{"formula": "Ga2NiPtCa", "sg": "I-4m2, tetragonal", "xc": "r2SCAN+rVV10", "formation energy per atom [eV/atom]": -0.66}
{"formula": "ordered AuGaS1.5Se0.5", "sg": "C2, monoclinic", "xc": "r2SCAN", "formation energy per atom [eV/atom]": -0.47}